r²SCAN predicts that rhombohedral Mg4S3Se2Zn in R3m, #160 ((0001)-plane biaxial strain: +0.5%) has a minimum optical phonon frequency ω_min at the Γ point (imaginary modes negative) of 38.10 cm⁻¹, an ε∞ (isotropic average) of 4.319, an orientationally averaged refractive index in the long-wavelength limit of 2.078 and an optical birefringence (extraordinary minus ordinary) of -0.045.
GGA-PBEsol predicts that tetragonal AuNi in P4/nmm, #129 (under 8 GPa pressure) has a D(E) averaged from about 0.2 eV below to about 0.2 eV above EF of 0.999 states/eV per atom, a mean Fermi velocity ⟨vF⟩ of 2.434 10⁵ m/s, a spin polarization around the Fermi energy of -58.12 % and a largest atomic spin magnetic moment of 0.453 μB.
r²SCAN predicts that cubic AuHfPtZn in F-43m, #216 has a crystallographic density Dx of 15.63 g/cc, a nearest-neighbor distance averaged over all atoms of 2.800 angstrom, a lattice parameter a of 6.466 angstrom and a mean distance d_avg of the 12 nearest atoms from the Au site of 2.944 angstrom.
PBEsol+U predicts that CdY4Se7 in Cm has an average electron effective mass of 0.63 mₑ.
r²SCAN gives trigonal MgS5Se3Zn7 in P3m1, #156 a minimum optical phonon frequency ω_min at the Γ point (imaginary modes negative) of 28.43 cm⁻¹, a κl,avg (300 K) of 12.10 W m⁻¹ K⁻¹, a κL (⊥ c, 300 K) of 13.54 W m⁻¹ K⁻¹, a c-axis κ_lat at 300 K of 9.231 W m⁻¹ K⁻¹ and an average κL at 300 K (isotopically pure) of 12.68 W m⁻¹ K⁻¹.
GGA-PBEsol predicts that tetragonal SiTiZr in I4/mmm, #139 has a minimum optical phonon frequency ω_min at the Γ point (imaginary modes negative) of 139.4 cm⁻¹, a phonon-induced electrical resistivity parallel to the basal plane at 300 K of 30.73 μΩ cm, a 300 K lattice-scattering resistivity along c of 31.76 μΩ cm, an electron-phonon coupling strength λ of 0.434 and an average distance an electron travels between collisions at 300 K of 4.009 nm.
LDA predicts that orthorhombic BiIZn in Cmcm, #63 (uniaxial ε_[001] = +1.6%, ε⊥ = 0) has a strain-induced change in total energy of 1.449 meV/atom and a uniaxial normal stress (compression negative) of 0.856 GPa.
HSE gives AlB2-type BaGa2 in P6/mmm, #191 a calculated energy gap of 0.00 eV.